Crystal, Space group, System, Functional, Remark, Quadrupole coupling eQVzz/h of ⁹¹Zr [MHz], Field-gradient asymmetry η
ordered Hf0.5Zr0.5O2, Pc, "F-F pair (F_O–F_O), polar orthorhombic phase, Hf and Zr in alternate (001) planes, charge +1, spin 1/2, on the O site with 1 Hf and 2 Zr at a mean 2.11 Å and the O site with 2 Hf and 1 Zr at a mean 2.11 Å, about C1 symmetry, nucleus: Zr with 7 O at 2.06 to 2.26 Å, 3.42 Å from the atom with the most spin", hybrid DFT (HSE06), not checked against measurements; this charge is never the stable one, -21.2, 0.53